CrPdP(10-10) surface (P-62m), Cr termination above P by r2SCAN meta-GGA → half the trace of the surface stress tensor (tensile positive) 1.2 N/m
InAs₂Se₆(001) surface (C2/c), AsSe termination above Se by r²SCAN+rVV10 → half the trace of the surface stress tensor (tensile positive) 0.1 N/m
Nb2VSe4 (C2/m), (20-1) surface, ending in Se over Se and Nb by r2SCAN meta-GGA → half the trace of the surface stress tensor (tensile positive) 1.0 N/m
pyrite-type copper ditelluride(100) surface, Te termination above Cu by r2SCAN meta-GGA → half the trace of the surface stress tensor (tensile positive) 1.4 N/m
BaPt₅(10-11) surface (P6/mmm), a half layer of Pt termination above Pt and BaPt₂ by r2SCAN meta-GGA → half the trace of the surface stress tensor (tensile positive) 1.4 N/m
VIrSi(100) surface (Pnma), V termination above Ir by r2SCAN meta-GGA → half the trace of the surface stress tensor (tensile positive) 0.1 N/m
Ba₂ZrTaO₆(110) surface (Fm-3m), a half layer of O termination above Ba₂ZrTaO₂ by r2SCAN meta-GGA → half the trace of the surface stress tensor (tensile positive) -0.6 N/m
Ba2V2O7 (C2/m), (010) surface, ending in Ba over 2 O by r2SCAN meta-GGA → half the trace of the surface stress tensor (tensile positive) 0.3 N/m
RbAu5 (P6/mmm), (11-21) surface, ending in half a plane of Au over RbAu4 by r2SCAN meta-GGA → half the trace of the surface stress tensor (tensile positive) 1.1 N/m
SrIrPdGaSn(101) surface (P4/nmm), a half layer of Sr termination above PdGa by r2SCAN meta-GGA → half the trace of the surface stress tensor (tensile positive) 1.0 N/m
Rb₄Mg₃H₁₀(010) surface (Cmce), RbH termination above Mg by r2SCAN meta-GGA → half the trace of the surface stress tensor (tensile positive) 0.1 N/m
InF₂(111) surface (C2/c), F termination above F and F by r2SCAN meta-GGA → half the trace of the surface stress tensor (tensile positive) 0.0 N/m
orthorhombic barium disilicide(100) surface, Ba termination above Si by r2SCAN meta-GGA → half the trace of the surface stress tensor (tensile positive) 0.6 N/m
Mn₃Co(011) surface (Immm), a half layer of Mn termination above Mn and Co by r2SCAN meta-GGA → half the trace of the surface stress tensor (tensile positive) 2.2 N/m
La₂NiIrO₆(010) surface (P2₁/c), 2 O termination above La by r2SCAN meta-GGA → half the trace of the surface stress tensor (tensile positive) 0.8 N/m
Ni(O₂)₂F₂(100) surface (Pca2₁), O termination above O and O by r²SCAN+rVV10 → half the trace of the surface stress tensor (tensile positive) 0.0 N/m
CdZn₄Se₅(1110) surface (I-4m2), CdZn₄Se₅ termination above CdZn₄Se₅ by r2SCAN meta-GGA → half the trace of the surface stress tensor (tensile positive) 0.3 N/m
Ti₈PdZn₃(106) surface (P4/mmm), Ti₈PdZn₃ termination above Ti₈PdZn₃ by r2SCAN meta-GGA → half the trace of the surface stress tensor (tensile positive) 1.8 N/m
Mg3Sb2 (P-3m1), (0001) surface, ending in half a plane of Mg over Sb by r²SCAN+rVV10 → half the trace of the surface stress tensor (tensile positive) -1.2 N/m
Cu2C3S3 (P-1), (111) surface, ending in Cu over Cu2C6S6 by r2SCAN meta-GGA → half the trace of the surface stress tensor (tensile positive) 0.2 N/m
Ti2FeSi2 (C2/m), (001) surface, ending in Ti over Si by r2SCAN meta-GGA → half the trace of the surface stress tensor (tensile positive) 1.2 N/m
BaTeS3 (Pnma), (011) surface, ending in S over Ba by r²SCAN+rVV10 → half the trace of the surface stress tensor (tensile positive) 0.0 N/m
CaY₂Se₂S₂(111) surface (P2/m), S termination above CaY₂Se₂ by r²SCAN+rVV10 → half the trace of the surface stress tensor (tensile positive) 0.7 N/m
Y₂CoRu₃(0001) surface (R-3m), a half layer of Co termination above Y by r2SCAN meta-GGA → half the trace of the surface stress tensor (tensile positive) 3.2 N/m
Ni2P (P-62m), (10-10) surface, ending in Ni over P, Ni and Ni2P by r2SCAN meta-GGA → half the trace of the surface stress tensor (tensile positive) 2.1 N/m
TiRuRhGa(110) surface (F-43m), TiRuRhGa termination above TiRuRhGa by r2SCAN meta-GGA → half the trace of the surface stress tensor (tensile positive) 3.0 N/m
Fe₅Ge(0001) surface (P-3m1), a half layer of Ge termination above Fe by r2SCAN meta-GGA → half the trace of the surface stress tensor (tensile positive) 2.0 N/m
chalcopyrite zinc germanium arsenide(101) surface, a half layer of As termination above Zn, As and Ge by r2SCAN meta-GGA → half the trace of the surface stress tensor (tensile positive) 1.6 N/m
Ba₂SnTe₅(011) surface (Pnma), Ba termination above 2 Te by r²SCAN+rVV10 → half the trace of the surface stress tensor (tensile positive) 0.4 N/m
AgFe(SO₄)₂(001) surface (C2/m), a half layer of Ag termination above O by r²SCAN+U → half the trace of the surface stress tensor (tensile positive) -0.2 N/m
Y₂Mg₁₇(10-11) surface (R-3m), a half layer of Mg termination above 2 Mg, Y, 2 Mg, Mg and Mg by r2SCAN meta-GGA → half the trace of the surface stress tensor (tensile positive) 0.4 N/m
La₃P₂Te(10-10) surface (P-3m1), a half layer of LaTe termination above LaP by r²SCAN+rVV10 → half the trace of the surface stress tensor (tensile positive) 0.2 N/m